Simulation summary

YAgAl (space group P31m), neutral Y vacancy, 54-atom cell | r2SCAN | mean density of states in a window of roughly ±0.4 eV centred on E_F: 0.540 states/eV per atom